Calculated properties

excess W atom dissolved in methylated organosilicate (SiCOH), one –CH3 per Si, for q = +2, averaged over cells with only the lowest-energy site of each counted by r2SCAN (remark: this method missed its lab check; the glass is a bond-switching model) -> distance from W to its nearest atom 1.72 Å